compound	symmetry	system	method	result
NiLiMg$_2$	P4/mmm	in the unit cell of Mg$_2$PdNi	rMS-RPBEl	D(E) averaged from about 0.2 eV below to about 0.2 eV above E$_F$ 0.467 states/eV per atom; maximum local spin moment 0.000 Bohr magnetons
NbTiO$_4$	I$\bar{4}$m2	uniaxially strained by +1% along [001]	DFT (PBEsol)	D(E) averaged from about 0.2 eV below to about 0.2 eV above E$_F$ 0.620 states/eV per atom; spin polarization P close to the Fermi level 58.79 %; maximum local spin moment 0.353 Bohr magnetons; E$_{strain}$ 0.256 meV per atom; applied uniaxial stress (σ > 0 for tension) 0.757 GPa
Al$_2$Cu$_4$HfY	P$\bar{6}$m2	-	r2SCAN+SOC	D(E) averaged from about 0.2 eV below to about 0.2 eV above E$_F$ 0.314 states/eV per atom
Al$_4$YAg	Immm	-	LDA (VWN)	D(E) averaged from about 0.2 eV below to about 0.2 eV above E$_F$ 0.411 states/eV per atom
PtRuO$_4$	Cmmm	(001) biaxial strain, ε = +2.4%	DFT-LDA	D(E) averaged from about 0.2 eV below to about 0.2 eV above E$_F$ 0.635 states/eV per atom
Ru$_2$Mo$_2$CN	Pm	-	hybrid DFT (HSE06)	D(E) averaged from about 0.2 eV below to about 0.2 eV above E$_F$ 0.275 states/eV per atom
Sc3Se2S2	C2/m	+1% biaxial strain in the (001) plane	vdW-DF-C09	D(E) averaged from about 0.2 eV below to about 0.2 eV above E$_F$ 0.304 states/eV per atom
Cu$_2$HfSc$_3$	P4/mmm	-	optPBE-vdW	D(E) averaged from about 0.2 eV below to about 0.2 eV above E$_F$ 0.987 states/eV per atom